First-principles data

Formula  Space group  Case  Theory  Remark  Result
W₃Pt  Pm-3n, cubic  using the V₃Pt cell parameters  PET-OMat-S (machine-learned potential)  -  bulk modulus 531 GPa
C₉H₈INO₂S  P-1, triclinic  at a pressure of 3 GPa  HSE06+D3(BJ)  -  lowest optical phonon at the zone centre (negative if imaginary) 50.58 cm⁻¹
NaBiTi₂O₆  P4mm, tetragonal  -  MACE-MPA-0 (machine-learned potential)  doubtful: it relaxed to a cell whose proportions differ from the given one's by over 8%  volume 13.6 Å³/atom
BaGe₃S₄  Cmmm, orthorhombic  -  TPSS  -  volume 23.4 Å³/atom
InSiTe3  P-31m  +3% shear strain between [11-20] and [1-100]  SevenNet-0+D3(BJ) (machine-learned potential)  -  energy relative to the unstrained cell 0.957 meV/atom; shear stress 0.342 GPa
Ag₂FeSnS₄  Fmm2, orthorhombic  -  PBEsol  -  largest spin moment on one atom 3.042 μB
PtIn2GeO6  R3  +2.4% uniaxial strain along [0001]  r2SCAN+D3(BJ)  -  volume 11.9 Å³/atom
Hg8S6TeSe  Pm  -  r2SCAN  -  reflectance at 589 nm 26.51 %; refractive index at 589 nm 2.990; extinction coefficient at 589 nm 0.595; refractive index at 193 nm 2.466; extinction coefficient at 193 nm 1.566